ordered Zr<sub>0.5</sub>Ti<sub>0.5</sub>OS in Cmmm; DFT-PBE; ΔE<sub>f</sub> -2.1 eV/atom
ZrAl2 in Fddd; DFT (LDA) (remark: doubtful: it includes the strain energy of another functional's geometry); ΔE<sub>f</sub> -0.2 eV/atom; vs experiment: ZrAl2 (P63/mmc): formation enthalpy -40.8 kcal/mol (298 K)
LaCsSeTe in Pmm2; PET-MAD-S 1.6 (machine-learned potential); ΔE<sub>f</sub> -1.6 eV/atom
SmTiO2S in P4/mmm; MACE-MPA-0 (machine-learned potential); ΔE<sub>f</sub> -2.5 eV/atom
MoPd2Co3Si3 in Amm2; DFT-PBEsol; ΔE<sub>f</sub> -0.5 eV/atom
Cd4SSeTe2 in R3m; DFT-PBE; ΔE<sub>f</sub> -0.5 eV/atom
WHf<sub>4</sub>N<sub>5</sub> in I4/mmm; LAK (remark: doubtful: it includes the strain energy of another functional's geometry); ΔE<sub>f</sub> -1.4 eV/atom
HfZr2SiO8 in P-4m2; DFT-PBE; ΔE<sub>f</sub> -3.0 eV/atom
Zr3Bi in P63/mmc; DFT-PBEsol; ΔE<sub>f</sub> -0.3 eV/atom
cubic Laves phase V<sub>2</sub>Hf; DFT (LDA); ΔE<sub>f</sub> 0.0 eV/atom
ordered Mg<sub>0.5</sub>Cd<sub>0.5</sub>Al<sub>0.5</sub>Ga<sub>1.5</sub>O<sub>4</sub> in R3m; DFT (LDA); ΔE<sub>f</sub> -2.3 eV/atom
orthorhombic cadmium diphosphide; PET-MAD-S 1.6 (machine-learned potential); ΔE<sub>f</sub> -0.2 eV/atom
ZrTi2NbSi8 in Pm; MS2 (remark: doubtful: it includes the strain energy of another functional's geometry); ΔE<sub>f</sub> -0.4 eV/atom
ZnCu<sub>3</sub> in Pmmm; DFT-PBEsol; ΔE<sub>f</sub> -0.1 eV/atom; vs experiment: ZnCu3 (phase not stated): formation enthalpy -30.1 kJ/mol (298 K)
ScInAl4N6 in Cm; PET-MAD-S 1.6 (machine-learned potential); ΔE<sub>f</sub> -1.4 eV/atom
BaSrZrGeO6 in F-43m; DFT (r2SCAN); ΔE<sub>f</sub> -3.1 eV/atom
zinc silicon nitride in P-6m2; DFT (r2SCAN) (remark: doubtful: it includes the strain energy of another functional's geometry); ΔE<sub>f</sub> 0.4 eV/atom
Sc5PtSb3 in P63/mcm; MACE-MPA-0 (machine-learned potential); ΔE<sub>f</sub> -0.9 eV/atom
Zn<sub>3</sub>LaC<sub>2</sub> in P6/mmm; DFT-PBEsol; ΔE<sub>f</sub> 0.6 eV/atom
PbZrBa<sub>2</sub>O<sub>6</sub> in P4/mmm; DFT-PBEsol; ΔE<sub>f</sub> -2.6 eV/atom
ScAlSb2 in R3m; DFT-PBE; ΔE<sub>f</sub> -0.3 eV/atom
ordered Ta<sub>0.5</sub>Nb<sub>0.5</sub>P in Imm2, ordered Imm2 structure with 17% unlike-atom pairs; DFT (LDA); ΔE<sub>f</sub> -1.1 eV/atom
AlAgRuTa in F-43m; r2SCAN+rVV10 (remark: doubtful: it includes the strain energy of another functional's geometry); ΔE<sub>f</sub> -0.1 eV/atom
W2PtGe5 in P4/mmm; PET-OMat-S (machine-learned potential); ΔE<sub>f</sub> 0.5 eV/atom
CuAu-ordered Ga<sub>0.5</sub>Al<sub>0.5</sub>As; DFT (r2SCAN); ΔE<sub>f</sub> -0.5 eV/atom
Li2PtOsO6 in R-3; DFT-PBE; ΔE<sub>f</sub> -1.2 eV/atom
ordered HTa<sub>0.5</sub>Nb<sub>0.5</sub>O<sub>3</sub> in R-3; r2SCAN+rVV10; ΔE<sub>f</sub> -2.2 eV/atom
Al<sub>3</sub>Pt in R-3m; PET-OMat-S (machine-learned potential); ΔE<sub>f</sub> -0.4 eV/atom
BaSrHf2O6 in Fm-3m; MACE-MPA-0 (machine-learned potential); ΔE<sub>f</sub> -3.5 eV/atom
MnMo in Cmmm; DFT-PBE; ΔE<sub>f</sub> 0.1 eV/atom
ordered CaSe<sub>0.5</sub>Te<sub>0.5</sub> in P-6m2; DFT (r2SCAN); ΔE<sub>f</sub> -2.0 eV/atom
In<sub>3</sub>Au<sub>3</sub>Eu in Pmmn; PBE+U; ΔE<sub>f</sub> -0.5 eV/atom